{"formula": "gaseous SbH2(SMe)", "case": "name: dihydrido(methanethiolato)antimony", "xc": "binary-encounter-Bethe (BEB) theory on G0W0 levels//ωB97X-D3(BJ)", "remark": "this method missed its lab check", "peak electron-impact TICS [Å²]": 13.2}
{"formula": "gaseous TaCl2(OH)", "case": "name: dichloro(hydroxo)tantalum", "xc": "binary-encounter-Bethe (BEB) theory on G0W0 levels//ωB97X-D3(BJ)", "remark": "not checked against measurements; a ground state's spin is unsure; spin-contaminated", "peak electron-impact TICS [Å²]": 14.3, "electron energy E_max at peak ionization cross section [eV]": 68}
{"formula": "gaseous PCl2(NEt2)", "case": "name: dichloro(diethylamino)phosphine", "xc": "binary-encounter-Bethe (BEB) theory on Hartree-Fock orbitals with an ωB97M-V threshold", "remark": "this method missed its lab check", "peak electron-impact TICS [Å²]": 21.6}
{"formula": "gaseous W(CO)4(PH3)", "case": "name: tetracarbonyl(phosphine)tungsten", "xc": "binary-encounter-Bethe (BEB) theory on G0W0 levels//ωB97X-D3(BJ)", "remark": "not checked against measurements", "peak electron-impact TICS [Å²]": 23.9, "electron energy E_max at peak ionization cross section [eV]": 77}
{"formula": "gaseous AlMe(iPr)", "case": "name: isopropyl(methyl)aluminium", "xc": "binary-encounter-Bethe (BEB) theory on G0W0 levels//ωB97X-D3(BJ)", "remark": "this method missed its lab check", "peak electron-impact TICS [Å²]": 16.3}
{"formula": "gaseous AsH2(SiH3)", "case": "name: (silyl)arsine", "xc": "binary-encounter-Bethe (BEB) theory on G0W0 levels//ωB97X-D3(BJ)", "remark": "this method missed its lab check", "peak electron-impact TICS [Å²]": 9.87}
{"formula": "gaseous AlHPh", "case": "name: hydrido(phenyl)aluminium", "xc": "binary-encounter-Bethe (BEB) theory on Hartree-Fock orbitals with an ωB97M-V threshold", "remark": "this method missed its lab check", "peak electron-impact TICS [Å²]": 16.4}
{"formula": "gaseous SiMe2(OEt)", "case": "name: ethoxodimethylsilicon", "xc": "binary-encounter-Bethe (BEB) theory on Hartree-Fock orbitals with an ωB97M-V threshold", "remark": "this method missed its lab check", "peak electron-impact TICS [Å²]": 15.8}
{"formula": "gaseous GeMe3(CH2tBu)", "case": "name: trimethyl(neopentyl)germane", "xc": "binary-encounter-Bethe (BEB) theory on Hartree-Fock orbitals with an ωB97M-V threshold", "remark": "this method missed its lab check", "peak electron-impact TICS [Å²]": 25.4}
{"formula": "gaseous P(iPr)3", "case": "name: triisopropylphosphine", "xc": "binary-encounter-Bethe (BEB) theory on G0W0 levels//ωB97X-D3(BJ)", "remark": "this method missed its lab check", "peak electron-impact TICS [Å²]": 31.4}
{"formula": "gaseous GeMe3(SMe)", "case": "name: (methanethiolato)trimethylgermane", "xc": "binary-encounter-Bethe (BEB) theory on Hartree-Fock orbitals with an ωB97M-V threshold", "remark": "this method missed its lab check", "peak electron-impact TICS [Å²]": 18.9}
{"formula": "gaseous Cr(C6H6)(CO)3", "case": "name: (benzene)tricarbonylchromium", "xc": "binary-encounter-Bethe (BEB) theory on G0W0 levels//ωB97X-D3(BJ)", "remark": "not checked against measurements", "peak electron-impact TICS [Å²]": 27.6, "electron energy E_max at peak ionization cross section [eV]": 83}